Simulation summary

## fluorinated monoclinic HfO₂(1̄11) with a surface F density of 18.3 × 10¹⁴ cm⁻², F atom (in F3S, which has no bond to the surface; bonded to S; one of 3 alike) of reacted SF4 (split into F3S (with no bond to the surface) and F (on Hf)), 0.76 nm⁻² coverage
HSE06 ΔSCF on r²SCAN+rVV10 geometries results
remark: its lab check passed, but had no case like this; the surface is metastable, as it has a lower form; other products may be lower
BE(F 1s) relative to E_vac of the surface prior to adsorption (single-line experimental calibration): 696.03 eV

## OH/H-terminated Ge(100)-(2×1) (one of each per dimer, all OH on the same side of the dimer row), F atom (bonded to Ge of the surface; F-surface Ge 1.74 Å) of reacted ClF3 (split into ClF (with no bond to the surface) and 2 × F (on Ge)), 0.78 nm⁻² coverage
PBEsol ΔSCF on r²SCAN+rVV10 geometries results
remark: other products may be lower
BE(F 1s) relative to E_vac of the surface prior to adsorption (single-line experimental calibration): 688.82 eV

## bare wurtzite ZnO(10-10), F atom (bonded to 3 Zn of the surface) of reacted MoF6 (split into F5MoO (with O from the slab, on Zn) and F (on Zn)), coverage 0.75 per nm²
HSE06 ΔSCF on r²SCAN+rVV10 geometries results
remark: its lab check passed, but had no case like this; other products may be lower
BE(F 1s) relative to E_vac of the surface prior to adsorption (single-line experimental calibration): 690.25 eV